{"compound": "bare C54-TiSi2(001)", "system": "HfCl4 adsorbed on a full inhibitor layer of butylphosphonic acid (bound by BuPO3H2 → PC4H10O3* + H*; 3.8 per nm²), less one molecule per cell,, 1.57 nm² cell, gas at 10 Pa", "method": "transition-state theory on optB88-vdW//r2SCAN+rVV10", "remark": "not checked against measurements; the slab has a lower form; with estimated vibrations", "log10 of the equilibrium site occupancy (fraction of sites) by the intact molecule at 250 °C, neglecting reactions": 0.0}
{"compound": "freestanding (001)-oriented Hf0.5Zr0.5O2 thin film 4 cation layers thick, cut from the ferroelectric orthorhombic Pca2_1 phase", "system": "polar c axis, alternating Hf/Zr layers, bare surfaces named for the polarization before relaxation", "method": "HSE06 on r2SCAN+rVV10 geometries", "remark": "not checked against measurements", "total energy of the corresponding bulk phase relative to the bulk m-phase (P21/c) [meV per cation]": 67.1}
{"compound": "amorphous Ga-Zn oxide (Ga:Zn = 5:1)", "system": "Ga atom (bonded to 4 O at 1.82 to 1.86 Å) (the 3rd highest in coupling of 3 such), defect-free, quenched sample 1", "method": "r2SCAN with semicore states", "remark": "such values missed their lab check; a learned potential made the glass", "C_Q (e²qQ/h) of ⁷¹Ga [MHz]": -9.2}
{"compound": "amorphous phase of In-Ga-Zn-O with 5:1:6 cation stoichiometry", "system": "Ga atom (bonded to 5 O; 3.78 Å from the defect) at an O vacancy (charge 0; the missing O was bonded to 3 In and 1 Zn; nearest metals In at 1.5 Å, Zn at 1.8 Å, In at 2.3 Å, In at 2.9 Å and Zn at 3.3 Å)", "method": "HSE06 on r2SCAN geometries", "remark": "such values missed their lab check; a learned potential made the glass", "C_Q (e²qQ/h) of ⁷¹Ga [MHz]": -5.3}
{"compound": "gaseous TaCl4(SMe)", "system": "name: tetrachloro(methanethiolato)tantalum", "method": "binary-encounter-Bethe (BEB) theory on Hartree-Fock orbitals with an ωB97M-V threshold", "remark": "not checked against measurements; Hartree-Fock's electronic state may differ from DFT's", "maximum total electron-impact ionization cross section [Å²]": 21.6, "electron impact energy at maximum σ_ion [eV]": 72}
{"compound": "Co(acac)2 adsorbed on Al/Co-terminated CoAl(110) precovered with 4.4 C2H5 per nm²", "system": "1.6 nm² cell, acac: acetylacetonate", "method": "rev-vdW-DF2", "remark": "this method missed its lab check on clean surfaces; it binds differently on the clean surface", "change in adsorbate binding energy from the clean surface (positive = weakened, negative = strengthened) [eV]": 1.82}
{"compound": "GaN (P63mc) with Si on 1.39% of the N sites (6.1×10²⁰ cm⁻³)", "system": "periodic array of neutral dopants, at the undoped r2SCAN lattice, no spin-orbit coupling", "method": "r²SCAN", "remark": "not checked against measurements", "CBM shift upon doping, with host-core alignment [eV]": 0.064, "unfolded spectral weight of the conduction band minimum [%]": 96, "Si contribution to the conduction band minimum [%]": 0.5, "conduction band edge spin splitting (minority minus majority) [eV]": 0.008}
{"compound": "Sn-alloyed polar Pca2₁ HfO2 with Sn on 6.25% of cation sites", "system": "biaxially strained (0%) (111) film, one Hf30Sn2O64 special quasi-random supercell, monodomain state, direction 1 the long axis and direction 3 the polar axis, with P measured from fluorite", "method": "r2SCAN+rVV10", "remark": "not checked against measurements", "piezoelectric strain coefficient d33,f of a clamped thin film, normal to the film plane [pm/V]": -2.04}
{"compound": "a-In-Ga-O (cation ratio In:Ga = 1:2)", "system": "O atom (of those within 4 Å) whose 1s level changes most at interstitial H (charge -1)", "method": "HSE06 ΔSCF on r2SCAN geometries", "remark": "not checked against measurements; a learned potential made the glass; without the cell's charged background, about 0.2 eV higher per unit of positive charge; some sites include a lasting rearrangement of the glass; most sites probably have a lower form", "mean shift in O 1s core-electron binding energy (ΔCEBE) across 8 sites, measured from the oxygen average in the defect-free film [eV]": -0.44, "O 1s core-level binding energy shift relative to the O average in the defect-free film (minimum over 8 sites) [eV]": -1.35, "highest O 1s core-level shift among 8 sites, relative to the mean O 1s binding energy of the defect-free film [eV]": 0.50}
{"compound": "ZnTe", "space_group": "F-43m", "system": "C on Te's site", "method": "HSE", "remark": "spin-orbit coupling matters here, and is left out; may be too deep", "(1−/2−) charge transition level above the VBM [eV]": 0.46, "(1−/2−) charge transition level below the CBM [eV]": 1.86}
{"compound": "molybdenum", "space_group": "Im-3m, No. 229", "system": "(6 5 -1) free surface, stepped surface with (110) terraces, unreconstructed", "method": "RPBE on rescaled PBEsol geometries", "remark": "not checked against measurements", "surface energy per unit area [J/m2]": 2.77}
{"compound": "dried amorphous SiO2, with strained, exposed Si and 1.4 free OH per nm²", "system": "reacted GaMe3 (split into C2H6Ga (on O) and CH3 (on Si)), coverage 0.69 per nm²", "method": "r2SCAN on r2SCAN+rVV10 geometries", "remark": "one small patch, and a learned potential made the glass; the surface is metastable, as it has a lower form; other products may be lower", "change in vacuum level on adsorption (after minus before) [eV]": -0.61}
{"compound": "SiH2(a) → SiH(a) + H(a) on the Cu(111) facet", "method": "rev-vdW-DF2", "remark": "this method missed its lab check", "reaction barrier measured from the adsorbed reactant [eV]": 0.25}
{"compound": "IrCl* dissociation to Ir* + Cl* at the Al/Ir-terminated IrAl(110) surface", "method": "rev-vdW-DF2", "remark": "this method missed its lab check", "reaction barrier measured from the adsorbed reactant [eV]": 0.64}
{"compound": "antipolar Pbca polymorph of Hf0.5Zr0.5O2 co-substituted with aluminum (6.25% of metal sites) and yttrium (6.25% of metal sites) and compensated by oxygen vacancies (3.12% of oxygen sites)", "system": "cell and ions relaxed to zero stress, single Hf14Zr14Al2Y2O62 SQS cell", "method": "DFT-LDA", "remark": "not checked against measurements", "energy referenced to the polar Pca21 structure [meV per formula unit]": -17.5}
{"compound": "splitting of SiICH3* into CH3* and SiI* on the tetragonal MoSi2(112) surface with silicon as the outermost layer", "method": "harmonic transition-state theory on optB88-vdW//rev-vdW-DF2", "remark": "the same calculation in rev-vdW-DF2 missed its lab check on barriers; the surface itself rearranges", "log10 k_fwd (s⁻¹) at 200 °C": -0.8, "log10 k_fwd (s⁻¹) at 300 °C": 1.5, "log10 k_fwd (s⁻¹) at 400 °C": 3.2, "log10 of the site-normalized backward rate constant in s⁻¹ at unit coverages, 300 °C": 0.5}
{"compound": "gas-phase ion-pair formation e⁻ + NEtMe → C2H5⁻ + NMe⁺ (rearranged) + e⁻", "system": "parent molecule: ethylmethylaminyl radical", "method": "r2SCAN-D4//ωB97X-D3(BJ)", "remark": "not checked against measurements", "thermochemical onset at 0 K [eV]": 10.95}
{"compound": "single gas-phase pair of neutral F and Ir atoms", "system": "energy: CM frame, scattering: classical, potential: repulsive part, state: lowest found", "method": "scalar-relativistic r2SCAN", "remark": "not checked against measurements", "cross section for momentum transfer at an energy of 100 eV [Å²]": 3.01, "cross section for momentum transfer at an energy of 300 eV [Å²]": 1.87, "cross section for momentum transfer at an energy of 1000 eV [Å²]": 1.00, "cross section for momentum transfer at an energy of 3000 eV [Å²]": 0.496}
{"compound": "O interstitial in amorphous InGaZnO4 (cooling rate 270 K/ps)", "system": "at a site where it rests at charge 0 as a peroxide ion, with O bonded to In at 2.16 Å, In at 2.19 Å, Zn at 2.37 Å, and O bonded to Zn at 1.96 Å, Zn at 2.06 Å", "method": "HSE", "remark": "a learned potential made the glass; not checked against measurements, and a related check on crystals missed; one site in one model", "(0/2−) charge transition level above the VBM [eV]": 1.63}
{"compound": "4H-silicon carbide", "space_group": "P6_3mc, No. 186", "system": "H–Mg complex (H_i–Mg_Si), 4H polytype, charge +1, spin 1, on the quasi-cubic site of Si, about Cs symmetry, nucleus: Si with 4 C at 1.85 to 1.90 Å, 3.74 Å from the atom with the most spin", "method": "r2SCAN on HSE06 geometries", "Voronoi spin population of the atom [electrons]": -0.002}
{"compound": "CaGaSn", "space_group": "P63/mmc", "system": "r2SCAN structure", "method": "r2SCAN + SOC + Boltzmann transport with a constant mean free path", "remark": "the same calculation in r2SCAN missed its lab check; a component's sign depends on the scattering that is assumed", "ordinary Hall effect (OHE) coefficient in a weak a-axis magnetic field at 295 K (negative for electrons) [×10⁻¹⁰ m³/C]": -35.4, "low-field ordinary Hall coefficient RH at 295 K for B ∥ c [×10⁻¹⁰ m³/C]": -27.0, "directionally averaged low-field Hall coefficient R0 at T = 295 K [×10⁻¹⁰ m³/C]": -32.6}
{"compound": "amorphous phase of In-Ga-Zn-O with 2:1:2 cation stoichiometry", "system": "In atom (with a share of the trapped electrons; neighbours O at 2.17, 2.17, 2.37, 2.47 and 2.56 Å; nearest metal In at 2.79 Å; 3.9 Å from the defect) at an O vacancy holding one H (charge -1; as H on metal; the missing O was bonded to 1 In, 1 Ga and 1 Zn; nearest metals Ga at 1.9 Å, Zn at 1.9 Å, In at 2.2 Å, In at 3.5 Å and Ga at 3.5 Å)", "method": "r²SCAN", "remark": "such values missed their lab check, which had only other elements; a learned potential made the glass; it may ionize in a larger cell; metals trap two of the electrons, and in HSE06 such forms are almost never as stable as charge +1", "¹¹⁵In NMR quadrupolar coupling parameter C_Q [MHz]": -339, "asymmetry parameter η of the electric field gradient tensor": 0.61}
{"compound": "reactant complex of the gas-phase insertion Si(CH3)3(N(CH3)2) + SiF2 → CH3N(CH3)Si(CH3)2SiF2CH3", "system": "singlet state", "method": "r2SCAN-D4//ωB97X-D3(BJ)", "remark": "not checked against measurements", "enthalpy relative to the separated reactants at 298 K [kJ/mol]": -88.7}
{"compound": "reaction 1/2 [RhCl(CO)2]2(g) + 1/2 H2O(g) → Rh(s) + 1/2 CO2(g) + 3/2 CO(g) + HCl(g)", "method": "CCSD(T) with measured sublimation enthalpies", "change in enthalpy on reaction, ΔH, at 298 K [eV]": 0.69}